We ran PBEsol on Ir2CoAl3 [P4/mmm, No. 123] and found that its mean atomic volume is 12.7 Å^3/atom.
We ran BLYP on CdSn5Te6 [C2/m] (+3% biaxial strain in the (001) plane) and found that its mean atomic volume is 36.6 Å^3/atom.